Simulation summary

rutile TiO2 supercell (8 formula units) with 1 Si substituting for Ti, sp. gr. C2/m, zero applied stress; PBEsol (remark: not checked against measurements); lowest Γ-point optical phonon frequency (24-atom cell, no LO-TO splitting) 73 cm-1; max. optical phonon freq. at Γ (24-atom cell, no NAC) 812 cm-1
B1 ZnO, stress-free, space group Fm-3m; PBEsol (remark: not checked against measurements; the relaxation didn't fully converge); lowest Γ-point optical phonon frequency (16-atom cell, no LO-TO splitting) 131 cm-1; max. optical phonon freq. at Γ (16-atom cell, no NAC) 503 cm-1
rutile-type TiO2–GeO2 superlattice with (001) interfaces, 1 and 1 cation planes in turn, stress-free, space group Cmmm; PBEsol (remark: not checked against measurements); lowest Γ-point optical phonon frequency (12-atom cell, no LO-TO splitting) 96 cm-1; max. optical phonon freq. at Γ (12-atom cell, no NAC) 798 cm-1
SrTiO3 (perovskite, 4 f.u. cell, 1 La in place of Sr, 1 Al in place of Ti), lowest-energy arrangement considered, -1% biaxial epitaxial strain, (001) film, SG P2; PBEsol (remark: not checked against measurements; for one orientation of the dopants); lowest Γ-point optical phonon frequency (20-atom cell, no LO-TO splitting) 42 cm-1; max. optical phonon freq. at Γ (20-atom cell, no NAC) 814 cm-1
perovskite CaTiO3 with 1 Y for Ca and 1 Al for Ti in 8 formula units, one quasi-random cell, stress-free, space group P1; PBEsol (remark: not checked against measurements); lowest Γ-point optical phonon frequency (40-atom cell, no LO-TO splitting) 75 cm-1; max. optical phonon freq. at Γ (40-atom cell, no NAC) 794 cm-1
CaTiO3 (perovskite, 8 f.u. cell, 2 Y in place of Ca, 2 Al in place of Ti), stress-free P1 structure, one SQS configuration; PBEsol (remark: not checked against measurements); lowest Γ-point optical phonon frequency (40-atom cell, no LO-TO splitting) 96 cm-1; max. optical phonon freq. at Γ (40-atom cell, no NAC) 791 cm-1
rutile-phase TiO2 containing 2 Al in place of Ti and 1 vacant O site per 8 formula units, lowest-energy configuration found, (110) film epitaxially strained to IrO2, space group Cm; PBEsol (remark: not checked against measurements); lowest Γ-point optical phonon frequency (23-atom cell, no LO-TO splitting) 51 cm-1; max. optical phonon freq. at Γ (23-atom cell, no NAC) 849 cm-1
a (110) superlattice of perovskite SrTiO3 and BaTiO3, 2 and 2 cation planes in turn, stress-free, space group Pc; PBEsol (remark: not checked against measurements); lowest Γ-point optical phonon frequency (40-atom cell, no LO-TO splitting) 81 cm-1; max. optical phonon freq. at Γ (40-atom cell, no NAC) 806 cm-1